DFT results

## MgSc4Se8Y [R3m, No. 160]
r2SCAN+rVV10 results
density of electronic states at ε_F: 0.43 per eV per atom

## In5Ir4Pt [P4/mmm, No. 123]
r²SCAN results
Bader partial charge averaged over Ir sites: -0.91 e
Bader partial charge averaged over Pt sites: -0.83 e
Bader partial charge averaged over In sites: 0.90 e